{"compound": "isolated slab with 6 metal-atom layers built from bulk P21/c ZrO2 in the (100) orientation", "system": "1 O removed per 28 Å² of each surface, with 2 F added in place of each", "method": "HSE06 on r2SCAN+rVV10 geometries", "remark": "not checked against measurements", "surface energy (mean of both faces, relative to the crystal and free HF and H2O at 0 K) [J/m2]": 0.3, "energy relative to the bulk monoclinic (P21/c) phase and free HF and H2O at 0 K [meV per cation]": 86.2, "energy change from the bare film (per O replaced by 2 F, taking up HF and giving off H2O, negative if favorable) [eV]": -2.290, "magnitude of the difference between its faces' vacuum levels [eV]": 0.01, "change in ionisation energy from the bare film (from the bulk band edge, mean of both faces) [eV]": 1.25}
{"compound": "isolated slab with 6 metal-atom layers built from bulk P21/c HfO2 in the (010) orientation", "system": "HCl adsorbed on both faces, 1 per 26 Å² on each", "method": "r2SCAN on r2SCAN+rVV10 geometries", "remark": "not checked against measurements", "surface energy (mean of both faces, relative to the crystal and free HCl at 0 K) [J/m2]": 0.9, "energy relative to the bulk monoclinic (P21/c) phase and free HCl at 0 K [meV per cation]": 235.5, "energy change from the bare film (per HCl taken up, negative if favorable) [eV]": -1.158}
{"compound": "isolated slab with 8 metal-atom layers built from bulk P21/c Hf0.5Zr0.5O2 in the (100) orientation", "system": "Hf planes alternating with Zr planes, no capping or adsorbates", "method": "r2SCAN+rVV10", "remark": "not checked against measurements", "surface energy (mean of both faces) [J/m2]": 2.1, "energy relative to the bulk monoclinic (P21/c) phase [meV per cation]": 441.9, "magnitude of the difference between its faces' vacuum levels [eV]": 0.00}